Calculated properties

| compound | space group | method | average electron effective mass [mₑ] |
|---|---|---|---|
| AlGa3S2Se4 | Cm | PBEsol+D3(BJ) | 0.24 |
| KGaO2 | P63/mmc | AK13 | 0.48 |